First-principles data

SiMe3(NHSiMe3) adsorbed on hydroxylated anatase TiO2(001), with 4.7 terminal OH per nm², molecularly adsorbed at 0.78 per nm² | r²SCAN+rVV10 (remark: the real surface's reconstruction is left out) | shortest hydrogen bond donated by surface O-H groups, H···N distance 1.64 Å | largest adsorption-induced change in Si-N bond length 0.042 Å | largest adsorption-induced change in Si-C bond length -0.014 Å | largest adsorption-induced change in N-H bond length 0.011 Å
Zr on Ti's site in amorphous Ti42C17N41, mean over sites | PBEsol on r²SCAN geometries (remark: not checked against measurements; a learned potential made the glass) | substitution energy relative to bulk Zr and bulk Ti 0.27 eV
β-Si$_{3}$N$_{4}$, Pt$_{i}$ center, total magnetic moment 0 μB for q = 0 and 1 μB for q = -1 | DD-r²SCAN (remark: one charge is never the lowest (negative U)) | generalised configuration coordinate offset ΔQ between the 0 and -1 charge states 1.71 amu^½ Å | largest shift in atomic position between the relaxed 0 and -1 charge states 0.17 Å
bare Mo(110), reaction [C4H9S]* + Mo(NMe2)4 → NMe2* + [C4H9S]Mo(NMe2)3 (Mo(NMe2)4 = tetrakis(dimethylamido)molybdenum) at a full inhibitor layer of butanethiol (bound by BuSH → C4H9S* + ½ H2; 5.9 per nm²), less one molecule per cell,, 1.54 nm² cell, gas at 10 Pa | transition-state theory on optB88-vdW//r²SCAN+rVV10 (remark: not checked against measurements; from a constrained structure, not a true saddle; its electronic state is in doubt; the final products' energy is unknown; with estimated vibrations) | log10 of the site-normalized net reaction rate in s⁻¹ at 150 °C, with competing channels neglected -77.0 | log10 of the site-normalized net reaction rate in s⁻¹ at 250 °C, with competing channels neglected -63.3 | log10 of the site-normalized net reaction rate in s⁻¹ at 350 °C, with competing channels neglected -54.0
amorphous InGaZnO4, Zn atom (bonded to 4 O; 3.05 Å from the defect) at an O vacancy (charge +2; the missing O was bonded to 3 In and 1 Zn; nearest metals In at 2.2 Å, In at 2.4 Å, Zn at 2.5 Å, In at 2.5 Å and Zn at 3.1 Å) | r²SCAN (remark: such values missed their lab check; a learned potential made the glass) | QCC C_Q for Zn-67 -15.8 MHz | η$_{Q}$ 0.83
F-doped silicon oxide (SiOF) with 7 at.% F (amorphous Si$_{36}$F$_{8}$O$_{68}$ model), one Cl2 molecule, in a ring of 11 Si and 11 O atoms at the bottleneck of a single cell, with a closest contact of 2.76 Å (Cl–F), centered 1.98 Å from the nearest atom in the unperturbed amorphous structure | r²SCAN+rVV10 (remark: not checked against measurements; the glass is a bond-switching model) | percolation barrier for permeation through the glass, measured from the free gas 1.07 eV | migration barrier from the lowest-energy site to the highest saddle point on the most favorable path through the glass 1.53 eV | ΔZPE (permeation barrier) 0.04 eV
Ni(CH2CHCH2)Cp adsorbed on Ni-terminated δ-Ni2Si(100) (axes b < a < c) | RPBE//rev-vdW-DF2 (remark: the same calculation in rev-vdW-DF2 missed its lab check) | formation energy (against Ni(CH2CHCH2)Cp(g)) -1.29 eV | formation energy with Ni(s), CH$_{4}$(g) and H$_{2}$(g) as reference states 9.34 eV
Al(N(CH3)3) adsorbed on Al-terminated γ-TiAl(110) | rev-vdW-DF2 | net Bader charge of the adsorbate -0.18 e | work function shift on adsorption at 1 adsorbate per 1.37 nm² -1.37 eV | highest harmonic vibrational frequency of the adsorbate 3035 1/cm
the reaction CH3C(CH2)C(CH2)(CH3)O* → CH3C(CH2)(O)C(CH2)CH2* + H* on Ru(10-11) | RPBE//rev-vdW-DF2 (remark: not checked against measurements) | Δ$_{r}$E for separately adsorbed species -0.31 eV
bare NiSi(010), in the setting Pnma, whose b is the shortest axis, C atom (bonded to 2 O and C, and to Si of the surface) of intact adsorbed acetic acid, coverage 0.89 per nm² | RPBE ΔSCF on r²SCAN+rVV10 geometries (remark: not checked against measurements; the thin slab distorts; the surface is metastable, as it has a lower form; at best metastable, as a reacted form is lower) | C 1s CLS (reference: C bonded to 2 O and C in AcOH gas, adsorbate-free surface WF added) -3.64 eV
a-InGaZnO (In:Ga:Zn = 1:1:2), Ga atom (neighbours O at 1.81, 1.88 and 1.88 Å; H at 1.56 Å; nearest metal Zn at 2.71 Å; 1.56 Å from the defect) at interstitial H (charge -1; as H on metal; nearest metals Ga at 1.6 Å, Zn at 1.9 Å, Zn at 2.3 Å, In at 3.0 Å and Zn at 3.2 Å) | LAK on r²SCAN geometries (remark: such values missed their lab check; a learned potential made the glass; usually not the lowest form at this charge; includes a lasting rearrangement of the glass) | C_Q(⁷¹Ga) -17.2 MHz | η$_{Q}$ 0.73
the first transition state in the aqueous cleavage of the Si-O bond of Si(OSiH3)2(SiH3)-OSiH3 (a cluster model of silicon's native oxide) by HF with H3O⁺, 3 further explicit waters, etchant at 1 mol/L, its parts already together, associative path; at this point: Si-F forms and 3 H transfers | B3LYP-D4/C-PCM | length of the Si–O bond to the leaving group 1.648 Å | imaginary frequency magnitude 555 1/cm | d(Si–F) of the forming bond 1.838 Å | attack angle relative to the bond to the leaving group 89 degrees